Simulation summary

| formula | space group | system | method | result |
|---|---|---|---|---|
| Pb2GeMgTe4 | Cmmm | at 4 GPa | r²SCAN | volume 28.9 Å³/atom |
| triclinic C16H10HgN4O2 | P-1, #2 | - | DFT-LDA | computed lowest direct bandgap 1.961 eV |